{"formula": "cubic intermetallic NiAl", "sg": "Pm-3m, No. 221", "case": "tin impurity atoms dissolved, Δμi ≤ 0 and vacancy E_f ≥ 0 as the only bounds on the rich limits, no limits from other compounds", "xc": "DFT (r2SCAN)", "remark": "this method missed its lab check; this route is in doubt", "equilibrium activation energy Q for diffusion via Ni vacancies in the Ni-rich limit, measured from its lowest-energy site [eV]": 6.38, "equilibrium Ea for Al-vacancy-assisted diffusion from the ground-state site, Ni-rich [eV]": 2.75, "equilibrium Ea for Ni-vacancy-assisted diffusion from the ground-state site, Al-rich [eV]": 3.21, "equilibrium activation energy Q for diffusion via Al vacancies in the Al-rich limit, measured from its lowest-energy site [eV]": 3.80}